Cd1 Mn4 S5 [I4/m, tetragonal] by r2SCAN, quasi-harmonic to first order → mean linear thermal expansion coefficient at 300 K from r2SCAN 16.8 ppm/°C, r²SCAN mean coefficient of linear thermal expansion (CLTE) between 300 and 1000 K 17.5 ppm/°C, mode-averaged Grüneisen parameter at 300 K calculated with the r²SCAN functional 1.92, constant-volume thermal pressure coefficient at 300 K from the r2SCAN functional 4.15 MPa/K
B8 Si2 Y5 [P4/mbm, tetragonal] by r2SCAN, quasi-harmonic to first order → mean linear thermal expansion coefficient at 300 K from r2SCAN 7.3 ppm/°C, r²SCAN mean coefficient of linear thermal expansion (CLTE) between 300 and 1000 K 8.7 ppm/°C, mode-averaged Grüneisen parameter at 300 K calculated with the r²SCAN functional 1.27, constant-volume thermal pressure coefficient at 300 K from the r2SCAN functional 2.68 MPa/K
CaHgO2 [R-3m] by r2SCAN, quasi-harmonic to first order → mean linear thermal expansion coefficient at 300 K from r2SCAN 9.0 ppm/°C, r²SCAN mean coefficient of linear thermal expansion (CLTE) between 300 and 1000 K 10.3 ppm/°C, mode-averaged Grüneisen parameter at 300 K calculated with the r²SCAN functional 0.90, constant-volume thermal pressure coefficient at 300 K from the r2SCAN functional 1.80 MPa/K
Mg2 N8 P3 V1 [R3, rhombohedral] by r2SCAN, quasi-harmonic to first order → mean linear thermal expansion coefficient at 300 K from r2SCAN 2.0 ppm/°C, r²SCAN mean coefficient of linear thermal expansion (CLTE) between 300 and 1000 K 3.6 ppm/°C, mode-averaged Grüneisen parameter at 300 K calculated with the r²SCAN functional 0.47, constant-volume thermal pressure coefficient at 300 K from the r2SCAN functional 1.02 MPa/K
Ba2 F24 Ga4 Mg7 Rb2 [Fd-3m, cubic] by r2SCAN, quasi-harmonic to first order → mean linear thermal expansion coefficient at 300 K from r2SCAN 21.6 ppm/°C, mode-averaged Grüneisen parameter at 300 K calculated with the r²SCAN functional 1.55, constant-volume thermal pressure coefficient at 300 K from the r2SCAN functional 4.10 MPa/K
O4 Sn1 Zr1 [Cmmm, orthorhombic] by r2SCAN, quasi-harmonic to first order → mean linear thermal expansion coefficient at 300 K from r2SCAN 3.2 ppm/°C, r²SCAN mean coefficient of linear thermal expansion (CLTE) between 300 and 1000 K 4.4 ppm/°C, mode-averaged Grüneisen parameter at 300 K calculated with the r²SCAN functional 0.77, constant-volume thermal pressure coefficient at 300 K from the r2SCAN functional 1.94 MPa/K
O1 S1 Si1 [I4_1/a, tetragonal] by r2SCAN, quasi-harmonic to first order → mean linear thermal expansion coefficient at 300 K from r2SCAN 9.5 ppm/°C, r²SCAN mean coefficient of linear thermal expansion (CLTE) between 300 and 1000 K 10.6 ppm/°C, mode-averaged Grüneisen parameter at 300 K calculated with the r²SCAN functional 0.30, constant-volume thermal pressure coefficient at 300 K from the r2SCAN functional 0.47 MPa/K
B1 Be1 Ga1 O4 [R-3, rhombohedral] by r2SCAN, quasi-harmonic to first order → mean linear thermal expansion coefficient at 300 K from r2SCAN 2.8 ppm/°C, r²SCAN mean coefficient of linear thermal expansion (CLTE) between 300 and 1000 K 5.2 ppm/°C, mode-averaged Grüneisen parameter at 300 K calculated with the r²SCAN functional 0.52, constant-volume thermal pressure coefficient at 300 K from the r2SCAN functional 1.40 MPa/K
ScSbO4 [Pnc2] by r2SCAN, quasi-harmonic to first order → mean linear thermal expansion coefficient at 300 K from r2SCAN 4.3 ppm/°C, r²SCAN mean coefficient of linear thermal expansion (CLTE) between 300 and 1000 K 5.7 ppm/°C, mode-averaged Grüneisen parameter at 300 K calculated with the r²SCAN functional 0.89, constant-volume thermal pressure coefficient at 300 K from the r2SCAN functional 2.30 MPa/K
LuZrCo4 [F-43m] by r2SCAN, quasi-harmonic to first order → mean linear thermal expansion coefficient at 300 K from r2SCAN 9.8 ppm/°C, r²SCAN mean coefficient of linear thermal expansion (CLTE) between 300 and 1000 K 10.7 ppm/°C, mode-averaged Grüneisen parameter at 300 K calculated with the r²SCAN functional 1.78, constant-volume thermal pressure coefficient at 300 K from the r2SCAN functional 5.25 MPa/K
Tm1 Zr3 [P6_3/mmc, hexagonal] by r2SCAN, quasi-harmonic to first order → mean linear thermal expansion coefficient at 300 K from r2SCAN 6.9 ppm/°C, r²SCAN mean coefficient of linear thermal expansion (CLTE) between 300 and 1000 K 7.4 ppm/°C, mode-averaged Grüneisen parameter at 300 K calculated with the r²SCAN functional 0.99, constant-volume thermal pressure coefficient at 300 K from the r2SCAN functional 1.63 MPa/K
Ag2 F4 Li3 [P-3m1, trigonal] by r2SCAN, quasi-harmonic to first order → mean linear thermal expansion coefficient at 300 K from r2SCAN 31.6 ppm/°C, mode-averaged Grüneisen parameter at 300 K calculated with the r²SCAN functional 2.13, constant-volume thermal pressure coefficient at 300 K from the r2SCAN functional 7.43 MPa/K